K3SbTe3 in R3m, rhombohedral was studied in HSE06+D3, where its E_form equals -0.85 eV/atom.
Ru2VGa in Fm-3m was studied in r2SCAN+rVV10, where its E_form equals -0.56 eV/atom.